First-principles data

Within r2SCAN shifted to the HSE06 gap with spin–orbit coupling, LiBaBiS3 [Pnma] is found to have a calculated absorption threshold measured from the band-gap energy of 0.37 eV, a lowest photon energy with direct absorption coefficient α_dir ≥ 10 μm⁻¹ of 1.94 eV, an α_dir(589 nm) of 12 per μm and an ideal solar cell efficiency for a 0.5 μm thick absorber with direct absorption only of 21.3 %.